Task: estimate the r2SCAN-L result for ordered Cs0.5Rb1.5Te (P-4m2).
Answer: ΔEf -1.16 eV/atom

Task: estimate the r2SCAN+SOC result for Ca3PBrI2 (Pm).
Answer: ΔEf -1.77 eV/atom

Task: estimate the PBEsol result for B5N3PAs (Imm2).
Answer: ΔEf -0.37 eV/atom

Task: estimate the PBEsol result for Al2Co3Fe3V4 (I4/mmm).
Answer: ΔEf -0.31 eV/atom

Q: What does HSE06 give for TiWS2Te2 (P-6m2) (remark: doubtful: it includes the strain energy of another functional's geometry)?
A: The ΔEf is -0.70 eV/atom.

Task: estimate the rev-vdW-DF2 result for AlZnLa (Ima2) (remark: doubtful: it includes the strain energy of another functional's geometry).
Answer: ΔEf -0.45 eV/atom

Q: What does PBEsol give for CdIrSr2 (Cm)?
A: The ΔEf is -0.11 eV/atom.

Task: estimate the PBEsol result for InAgPdAu (Pmmm).
Answer: ΔEf -0.28 eV/atom